Simulation summary

A free-standing (111) slab, 3.12 nm thick, of AuAl2 (space group Fm-3m) (27 atomic layers, both faces Al-terminated and cut 0.87 Å above the next Au layer) was studied in RPBE on rescaled r2SCAN geometries (remark: this method missed its lab check on elements' work functions), where its Φ equals 4.25 eV. Within DFT (PBEsol), Ta diffusion along the coincidence interface of Ru(0001) with Ta-terminated WC-type TaN(0001) (matched at 16:13 surface cells, rotated by 13.9°, TaN strained by 2.2% and 2.2%) (remark: the same calculation in r2SCAN missed its lab check; an idealized interface; metastable, as the host can rebuild around the defect) is found to have a segregation energy referenced to the solute's lowest-energy site in bulk Ru (negative values favor segregation) of -0.21 eV. the reaction SiH2I2* → SiH2I* + I* on Ni-terminated δ-Ni2Si(100) (axes b < a < c) precovered with 2.9 CH2CHCH2 per nm² (1.05 nm² cell) was studied in RPBE//rev-vdW-DF2 (remark: the layer rearranges into a higher form than its reference, and a lower one may exist; the barrier may be too high, as the path starts above the reactants' lowest state; the saddle has no imaginary mode on a rigid slab; the barrier may be too low, as DFT didn't follow the whole path), where its reverse reaction barrier with respect to separately adsorbed products equals 1.40 eV. Within DD-r2SCAN, a technetium dopant on an indium site in cubic InP (space group F-43m) (net spin 2 μB at charge +2 and 1 μB at charge +1) (remark: such values missed their lab check) is found to have a Franck–Condon relaxation energy in charge state +2 after a vertical transition from charge state +1 of 0.10 eV, a S (q = +2, from the q = +1 geometry) of 4.9, an effective harmonic phonon energy of the q = +2 potential energy curve in the +2/+1 configuration coordinate diagram of 17 meV, a Franck–Condon relaxation energy in charge state +1 after a vertical transition from charge state +2 of 0.10 eV, a S (q = +1, from the q = +2 geometry) of 4.9 and an effective harmonic phonon energy of the q = +1 potential energy curve in the +2/+1 configuration coordinate diagram of 18 meV.